Computed values

| Crystal | Space group | Case | Method | ΔE_sub [eV] |
|---|---|---|---|---|
| Pd1 Ti1 Zr1 | P4/nmm | Sc incorporated on the Zr sublattice, substitution level 1/8 | PET-MAD-S 1.6 (machine-learned potential) | -0.14 |